First-principles data

r²SCAN run on Re (P63/mmc), O trapped at a vacancy (remark: not checked against measurements) finished: common logarithm of the vacancy content per matrix atom that puts half of the O in O–vacancy complexes at 100 °C = -29.1, common logarithm of the vacancy content per matrix atom that puts half of the O in O–vacancy complexes at 400 °C = -16.3, common logarithm of the vacancy content per matrix atom that puts half of the O in O–vacancy complexes at 800 °C = -10.4
r²SCAN run on Rh (Fm-3m), Ti-N pair (Ti on Rh's site and interstitial N), 108-site supercell, 3.38 Å apart, sharing 3 host neighbours, N beside 6 Rh (remark: not checked against measurements; the interaction reaches far, so further shells and periodic images may matter) finished: binding energy Eb (positive values indicate an attractive interaction) = 0.086 eV
HSE06 run on wurtzite ZnO, pair made of a Cu dopant on a Zn site and a S dopant on an O site (Cu_Zn–S_O), charge +1, spin 1, about Cs symmetry, nucleus: O with 4 Zn at 1.95 to 1.98 Å, 5.39 Å from the atom with the most spin finished: smallest-magnitude principal value of the ¹⁷O hyperfine tensor = -0.80 MHz, ¹⁷O principal hyperfine coupling constant (middle by magnitude) = -0.81 MHz, oxygen-17 hyperfine interaction tensor eigenvalue farthest from zero = -5.61 MHz, core contribution to the ¹⁷O Fermi contact term = 1.30 MHz
HSE06 on r2SCAN geometries run on amorphous Ga-Zn-O with Ga:Zn = 5:1, O atom (neighbours Ga at 1.81 Å (which has 4 O), Ga at 1.91 Å (3 O), Zn at 1.94 Å (4 O); 3.16 Å from the defect) at an O vacancy (charge 0; the missing O was bonded to 3 Ga; nearest metals Ga at 1.6 Å, Ga at 1.6 Å, Ga at 2.9 Å, Zn at 3.7 Å and Ga at 3.7 Å) (remark: such values missed their lab check; a learned potential made the glass) finished: ¹⁷O quadrupolar coupling constant C_Q = 5.24 MHz, quadrupole asymmetry parameter η = 0.25
HSE06-D3(BJ)//r2SCAN+rVV10 run on adsorbate-free rutile GeO2(110), etch step (*O)GeCl4 → the surface without it + GeCl4(g) (GeCl4 leaving; once the site has reacted with 4 HCl), 1.07 nm² cell (remark: not checked against measurements; sensitive to the slab's thickness) finished: energy of reaction to form the isolated products = 0.40 eV
r²SCAN run on amorphous indium gallium zinc oxide with an atomic ratio of In:Ga:Zn = 1:1:2, O atom (bonded to 2 In and 1 Ga; 3.56 Å from the defect) at an O vacancy holding one H (charge -1; as H on metal; the missing O was bonded to 1 In, 1 Ga and 2 Zn; nearest metals In at 1.6 Å, Ga at 1.6 Å, Zn at 2.5 Å, Ga at 2.9 Å and Zn at 2.9 Å) (remark: not checked against measurements; a learned potential made the glass; metals trap two of the electrons, and in HSE06 such forms are almost never as stable as charge +1; without the cell's charged background, about 0.2 eV higher per unit of positive charge; with the core hole its sign may differ) finished: initial-state O 1s core-level binding energy shift relative to the O average in the defect-free film = -0.20 eV, ΔEB(O 1s, initial state) with respect to the same site in the defect-free cell = -0.21 eV
r2SCAN ΔSCF run on amorphous indium gallium zinc oxide with an atomic ratio of In:Ga:Zn = 4:1:1, Zn atom (neighbours O at 1.91, 1.94, 1.96 and 2.08 Å; nearest metal In at 3.00 Å), defect-free, quenched sample 5 (remark: not checked against measurements; a learned potential made the glass) finished: zinc 2p core-level binding energy minus its mean value in the film without defects = 0.09 eV
HISS run on alpha-Al2O3 (No. 167), Si dopant on an Al site (Si_Al), net spin 0 μB at charge +1 and 1 μB at charge 0 (remark: one charge is never the lowest (negative U)) finished: ΔQ (+1/0) = 3.26 amu^½ Å, ΔR_max between charge states +1 and 0 = 0.37 Å